First-principles data

Q: What does MACE-MPA-0 (machine-learned potential) give for HfSn3O8 (Pm)?
A: The volume is 14.1 Å³/atom.

Q: What does PBEsol give for Au1 Cu1 Mg1 Pd1 (Pmmm, #47)?
A: The B0 is 139 GPa.